Task: estimate the ωB97M-V//r2SCAN+rVV10 result for the reaction C4H11O3Si* + H* → C4H10 + H2O3Si* at a full inhibitor layer of butyltrihydroxysilane (bound by Si(nBu)(OH)3 → SiC4H11O3* + H*; 2.8 per nm²) on methylated amorphous SiO2 as a model for SiOCH, with 2.8 Si–CH3 nm⁻² and 1.4 OH nm⁻² (1.45 nm² cell) (remark: r2SCAN+rVV10 missed its lab check on layers' densities and losses; one patch of a glass that a learned potential made; the slab may have a lower form).
Answer: activation barrier 2.66 eV, reaction energy (to the adsorbed products) -0.85 eV, reaction energy (to the separated products) -0.35 eV and desorption energy of the gaseous product 0.50 eV

Task: estimate the RPBE//r2SCAN+rVV10 result for the etch step (*Si)2(*SiH)SiBr + H2O(g) → (*Si)2SiBr(OH) + *SiH2 (H2O breaking the Si-Si dimer bond) on Si(100)-(2×1), with one H on each dimer atom (1.18 nm² cell) (remark: r2SCAN+rVV10 missed its lab check on barriers).
Answer: activation barrier (from the adsorbed state) 1.67 eV, transition-state energy (relative to the separated reactants) 1.81 eV, reverse barrier 1.85 eV and overall barrier (largest rise from any state to a later one) 1.81 eV